Computed values

The reaction H(g) + H* → H2(g) (abstraction by a radical) at a surface Si atom on H-covered Si(110) (1.25 nm² cell) was studied in r2SCAN+rVV10, where its zero-point correction to the reaction energy (from the separated reactants to the separated products) equals 0.06 eV.